Crystal & Case & Theory & Remark & Eem for hole capture at q = +2 (vertical, if radiative) [eV] & Vertical valence-band-to-defect transition energy, initial charge +3 [eV] \\
\hline
m-HfO2 & interstitial Mo atom (Mo_i), spin magnetic moments of 1 and 2 μB in charge states +3 and +2, respectively, metastable in charge state +3 & DFT (r2SCAN) & the host also self-traps holes; such energies were too low in their lab check & 0.98 & 2.76 \\